At the PET-OMAD-S (machine-learned potential) level, AlB4P3As2 [R3m] (remark: without LO-TO splitting) shows a highest zone-center phonon of 752 cm⁻¹.
At the DFT (r2SCAN) level, Rb2CaF4 [I4/mmm] shows a formation energy of -3.47 eV per atom.
At the PET-OMat-S (machine-learned potential) level, iron disilicide [Fm-3m] ((001)-plane biaxial strain: +2.4%) shows a lowest optical phonon at the zone centre (negative if imaginary) of 284.0 cm⁻¹.
According to DFT (LDA), TiPd2 [Immm] (remark: doubtful: it relaxed to a cell whose proportions differ from the given one's by over 8%) has a density of states within about 0.2 eV of the Fermi level of 0.707 states/eV per atom and a mean Fermi velocity of 3.434 10⁵ m/s.
At the EV93 level, Ta2CrMn2Fe [C2/m] (remark: doubtful) shows a theoretical band gap of 0.00 eV.
According to hybrid DFT (HSE06), Rh2CuGe [P4/mmm] has a density of states within about 0.2 eV of the Fermi level of 0.347 states/eV per atom and a mean Fermi velocity of 4.781 10⁵ m/s.
According to PET-MAD-S 1.6 (machine-learned potential), RbAlS2 [C2/c] has a bulk modulus of 18 GPa.
According to hybrid DFT (HSE06), Sr4SbPBr2 [I-4m2] has a density of 3.989 g/cm³, a mean distance to the nearest neighbour of 3.108 Å, a lattice constant a of 6.371 Å, a lattice constant c of 13.60 Å, a mean distance from Sb to its 6 nearest neighbours of 3.226 Å and a mean distance from P to its 6 nearest neighbours of 3.111 Å.